At the ωB97X-D3(BJ) level, the reactant complex of the gas-phase protolysis Ta((CH3)3CN)(N(CH3)2)3 + N2H4 → Ta((CH3)3CN)(N(CH3)2)2(NH2NH) + HN(CH3)2 (singlet) shows an interatomic distance R(Ta-N) for the bond cleaved during the reaction of 2.04 angstrom, a MBO of the Ta–N bond that breaks in the reaction of 0.95, an interatomic distance R(H-N) for the bond cleaved during the reaction of 1.02 angstrom, a MBO of the H–N bond that breaks in the reaction of 0.98, a d(Ta–N) for the bond formed by the reaction of 2.45 angstrom and a Mayer bond order of the new Ta–N bond made by the reaction of 0.34.
According to ωB97X-D3(BJ), the gas-phase reaction Ta(CH3O)5 + N2H4 → Ta(NH2NH)(CH3O)4 + CH3OH has a Ta-N distance (new bond, first product) of 2.01 angstrom, a Mayer bond order between the newly bonded Ta and N atoms in the first product of 1.37, a Hirshfeld charge of Ta in the first product of 0.79 e, a length of the newly formed H–O bond in the second product of 0.96 angstrom and a Mayer bond order between the newly bonded H and O atoms in the second product of 0.98.